Calculated properties

rev-vdW-DF2 predicts that the band of the bend of CH bonded to two C and Ru (mixed with the bend of OH bonded to two Al; the 5th highest in wavenumber of 5 such; 6 modes per cell) at the reacting site after the step O-H* + RuCp2 → O-Ru(C5H5)* + CpH on hydroxyl-covered (0001) face of alpha-Al<sub>2</sub>O<sub>3</sub> with 15.3 bridged OH groups/nm² (1.4 nm² cell) (remark: not checked against measurements; the product may have lower forms) has an integrated IR absorption intensity per cell, polarised along the surface normal of 97 km/mol.
DFT (PBEsol) predicts that the band of the symmetric C-H stretch of CH2 bonded to C and N (the lower in wavenumber of 2 such; one mode per cell) at the reacting site before the step (O)2Hf(NEtMe)2* + H2O → (O)2Hf(NEtMe)(OH)* + HNEtMe (earlier: Hf(NEtMe)4 binds at O-H and loses NEtMe as HNEtMe, then the grafted group loses NEtMe as HNEtMe to another O-H) on amorphous SiO<sub>2</sub> with a surface OH density of 4.1 nm⁻² (1.5 nm² cell) (remark: not checked against measurements; one small patch, and a learned potential made the glass; rough, from few k-points) has an integrated IR absorption intensity per cell, summed over both in-plane polarisations of 32 km/mol.
DFT (PBEsol) predicts that the band of the antisymmetric N-H stretch of weakly hydrogen-bonded NH2 bonded to Hf and Si (2 modes per cell) at the reacting site after the step N-HfCl3* + N2H4 → N-HfCl2(NHNH2)* + HCl (earlier: HfCl4 binds at N-H and loses Cl as HCl) on β-Si3N4(0001) with 6.0 NH2 and 6.0 NH per nm² (1.5 nm² cell) (remark: not checked against measurements; the product may have lower forms; rough, from few k-points) has an integrated IR absorption intensity per cell, summed over both in-plane polarisations of 200 km/mol.
r2SCAN+rVV10 gives the band of the C-C stretch of CH bonded to two C and Mo (mixed with the bend of CH bonded to two C and Mo; bend of CH bonded to two C and two Mo; the 3rd highest in wavenumber of 3 such; one mode per cell) at the reacting site after the step aniline → NHPh* + H* (aniline dissociates at a bond to H) on clean (110) surface of molybdenum (1.1 nm² cell) (remark: not checked against measurements; the product may have lower forms) an integrated IR absorption intensity per cell, polarised along the surface normal of 0.0 km/mol.
DFT (PBEsol) predicts that the band of the antisymmetric Hf-O stretch of O bonded to three Hf and Ru (the higher in wavenumber of 2 such; one mode per cell) at the reacting site after the step O-H* + RuCp2 → O-Ru(C5H5)* + CpH on (-111) facet of monoclinic HfO<sub>2</sub> hydroxylated to 2.3 terminal and 2.3 bridging OH sites per nm² (1.3 nm² cell) (remark: not checked against measurements; the product may have lower forms; less sure, as it couples to atoms that were held; rough, from few k-points) has an integrated IR absorption intensity per cell, summed over both in-plane polarisations of 470 km/mol.
r2SCAN+rVV10 gives the band of the antisymmetric Ge-H stretch of GeH3 bonded to Ge (2 modes per cell) at the reacting site after the step Ge2H6(g) → GeH3* + GeH3* (at two bonded surface atoms (bare Ge and bare Ge)) on otherwise H-passivated (110) surface of Si (1.3 nm² cell) (remark: not checked against measurements; the product may have lower forms) an integrated IR absorption intensity per cell, polarised along the surface normal of 1.4 km/mol.
r2SCAN+rVV10 predicts that the band of the rock of CH3 bonded to three Ru (the higher in wavenumber of 2 such; one mode per cell) at the reacting site after the step InMe3 → InMe2* + Me* on clean (0001) surface of ruthenium (1.0 nm² cell) (remark: not checked against measurements; the product may have lower forms) has an integrated IR absorption intensity per cell, polarised along the surface normal of 0.0 km/mol.
r2SCAN+rVV10 predicts that the band of the rock of CH2 bonded to two Ir (mixed with the in-plane vibration of H bonded to three Ir; one mode per cell) at the reacting site after the step Me* → CH2* + H* (earlier: Me is adsorbed alone) on bare Ir(111) (1.0 nm² cell) (remark: not checked against measurements; other bonds also changed, which the equation doesn't show; the product may have lower forms) has an integrated IR absorption intensity per cell, polarised along the surface normal of 0.0 km/mol.